First-principles data

formula, space group, system, functional, remark, ⁹¹Zr anisotropic hyperfine coupling constant b (A∥ = a + 2b) [MHz]
monoclinic ZrO2, P2_1/c, "N substitutional on O adjacent to an Y substitutional on Zr, charge +1, spin 1/2, on the O site with 3 Zr at a mean 2.09 Å, about C1 symmetry, nucleus: Zr with 6 O at 2.07 to 2.28 Å and 1 N at 2.28 Å, 2.28 Å from the atom with the most spin", r2SCAN on HSE06 geometries, the isotropic part lacks core polarization; in a test radical the isotropic part was over 25% off the all-electron value, 0.71
ordered Hf0.5Zr0.5O2, Pc, "S substitutional on O, polar orthorhombic phase, Hf and Zr in alternate (001) planes, charge +1, spin 1/2, on the O site with 2 Hf and 1 Zr at a mean 2.11 Å, about C1 symmetry, nucleus: Zr with 6 O at 2.03 to 2.35 Å and 1 S at 2.50 Å, 2.5 Å from the atom with the most spin", PBEsol on HSE06 geometries, this charge is never the stable one; the isotropic part lacks core polarization, 0.27